Computed values

r²SCAN+rVV10 run on LiHBrCl (Cm) finished: electron effective mass m* = 0.45 m_e
r2SCAN run on InSc2Si2 (P4/mbm) finished: incompressibility = 94 GPa